Calculated properties

Within hybrid DFT (HSE06), PtAuRuTi in Pmmm (fixed TiRuIrPt cell) is found to have a DOS near EF (about ±0.2 eV) of 0.478 states/eV per atom and a mean Fermi velocity ⟨vF⟩ of 4.403 10⁵ m/s.